Computed values

trigonal In2GaAlN4 [P3m1, no. 156], P3m1 ordering, 30% unlike pairs; PET-OMat-S (machine-learned potential); energy relative to the P3m1 order with 40% unlike pairs -1.077 meV/atom
Mg2CdZnO4 [P3m1], P3m1 order with 10% unlike pairs; PBE; energy relative to the P3m1 order with 40% unlike pairs 5.519 meV/atom
InGaAl2P4 [P3m1], P3m1 order with 30% unlike pairs; MACE-MPA-0 (machine-learned potential); energy relative to the P3m1 order with 40% unlike pairs 0.197 meV/atom
trigonal Hg4S2SeTe [P3m1, no. 156], P3m1 ordering, 20% unlike pairs; Stillinger-Weber (force field); energy relative to the P3m1 order with 40% unlike pairs -0.041 meV/atom